Simulation summary

compound	symmetry	theory	result
Ti6O11(OH)2	C2/m	DFT-r2SCAN	b-axis electron effective mass 2.5 m₀; electron m* (∥ a) 10 m₀
Ca2CoHfO6	#14	r²SCAN+U	Co quadrupolar coupling constant CQ (absolute value) 143 MHz; highest Co NQR frequency 30.4 MHz; Vzz(Hf) -3.20 ×10²¹ V/m²; (Vxx − Vyy)/Vzz at the Hf site 0.49; Hf quadrupolar coupling constant CQ (absolute value) 261 MHz; highest Hf NQR frequency 54.5 MHz